DFT results

Ga3Al3As3Bi2Sb [Cm], (010) surface, 12.8 Å film by PET-OMat-S (machine-learned potential) → surface energy 0.36 J/m^2
(11-20) trigonal PdNi₂ surface [P-3m1, trigonal], d_slab = 5.3 Å by GGA-PBE → surface energy 1.81 J/m^2
(110) tetragonal ordered Zr₀.₅Ti₀.₅N surface [P4/mmm, tetragonal], d_slab = 8.9 Å by PET-OMAD-S (machine-learned potential) → surface energy 1.28 J/m^2
(11-20) trigonal PbSiC₂ surface [P3m1, trigonal], d_slab = 5.1 Å by GGA-PBE → surface energy 0.82 J/m^2
(001) theta-CuGa₂ surface, d_slab = 11.5 Å by DFT-LDA (remark: doubtful: it includes the strain energy of another functional's geometry) → surface energy 1.21 J/m^2
(10-10) trigonal potassium hexafluorogermanate surface, d_slab = 9.7 Å by PET-MAD-S 1.6 (machine-learned potential) → surface energy 0.27 J/m^2
LiI [Fm-3m], (110) surface, 4.2 Å film by GGA-PBEsol → surface energy 0.17 J/m^2
(111) vacancy-ordered double perovskite cesium tellurium iodide surface, d_slab = 6.7 Å by GGA-PBEsol → surface energy 0.06 J/m^2
(0001) hexagonal gadolinium oxide surface [P-3m1, trigonal], d_slab = 5.8 Å by GGA-PBEsol → surface energy 0.87 J/m^2
(010) monoclinic ordered In₀.₂₅Ga₀.₇₅As surface [Cm, monoclinic], d_slab = 10.4 Å by revTPSS (remark: doubtful: it includes the strain energy of another functional's geometry) → surface energy 0.45 J/m^2
(110) orthorhombic PdNiGeSi surface [Pmm2, orthorhombic], d_slab = 9.3 Å by GGA-PBE (remark: doubtful: it includes the strain energy of another functional's geometry) → surface energy 0.63 J/m^2
(110) monoclinic ordered Sc₀.₈Ga₀.₂N surface [C2/m, monoclinic], d_slab = 5.9 Å by PET-OMat-S (machine-learned potential) → surface energy 2.32 J/m^2
(001) B32 sodium thallide surface, d_slab = 5.8 Å by r2SCAN+SOC (remark: doubtful: it includes the strain energy of another functional's geometry) → surface energy 0.44 J/m^2
(001) orthorhombic Co₂NiCu₂ surface [Immm, orthorhombic], d_slab = 6.2 Å by GGA-PBEsol → surface energy 3.19 J/m^2
(010) triclinic Fe₂SbAsS₂ surface [P-1, triclinic], d_slab = 10.8 Å by PET-OMat-S (machine-learned potential) → surface energy 0.93 J/m^2
(001) MoSi2-type Ti₂Zn surface [I4/mmm, tetragonal], d_slab = 5.4 Å by GGA-PBEsol → surface energy 2.67 J/m^2